First-principles data

| crystal | system | functional | remark | total electron-impact ionization cross section at 100 eV [Å²] | total electron-impact ionization cross section at 200 eV [Å²] | total electron-impact ionization cross section at 500 eV [Å²] | total electron-impact ionization cross section at 1000 eV [Å²] |
|---|---|---|---|---|---|---|---|
| gaseous ZnMe(OSiH3) | name: methyl(siloxo)zinc | binary-encounter-Bethe (BEB) theory on Hartree-Fock orbitals with an ωB97M-V threshold | not checked against measurements | 10.7 | 8.84 | 5.51 | 3.46 |
| gaseous CoH2F | name: fluorodihydridocobalt | binary-encounter-Bethe (BEB) theory on Hartree-Fock orbitals with an ωB97M-V threshold | not checked against measurements; its ionization threshold is unsure; Hartree-Fock's electronic state may differ from DFT's; a ground state's spin is unsure; a species has a lower, rearranged form | 5.08 | 4.64 | 3.15 | 2.04 |
| gaseous CoCl2 | name: cobalt dichloride | binary-encounter-Bethe (BEB) theory on Hartree-Fock orbitals with an ωB97M-V threshold | not checked against measurements; Hartree-Fock's electronic state may differ from DFT's | 8.80 | 7.13 | 4.34 | 2.69 |
| gaseous LaCl3(SMe2) | name: trichloro(dimethyl sulfide)lanthanum | binary-encounter-Bethe (BEB) theory on Hartree-Fock orbitals with an ωB97M-V threshold | not checked against measurements; Hartree-Fock's electronic state may differ from DFT's | 22.0 | 17.1 | 9.80 | 5.88 |
| gaseous GeMe3(CF3) | name: trimethyl(trifluoromethyl)germane | binary-encounter-Bethe (BEB) theory on Hartree-Fock orbitals with an ωB97M-V threshold | not checked against measurements | 15.5 | 12.9 | 7.87 | 4.86 |
| gaseous OsO2F2 | name: difluorodioxoosmium | binary-encounter-Bethe (BEB) theory on Hartree-Fock orbitals with an ωB97M-V threshold | not checked against measurements; Hartree-Fock's electronic state may differ from DFT's | 7.96 | 7.30 | 4.82 | 3.06 |
| gaseous GeCl3Br | name: bromotrichlorogermane | binary-encounter-Bethe (BEB) theory on Hartree-Fock orbitals with an ωB97M-V threshold | not checked against measurements | 14.5 | 11.1 | 6.34 | 3.79 |
| gaseous GeCl3(OAc) | name: (acetato)trichlorogermane | binary-encounter-Bethe (BEB) theory on Hartree-Fock orbitals with an ωB97M-V threshold | not checked against measurements | 17.3 | 14.0 | 8.32 | 5.07 |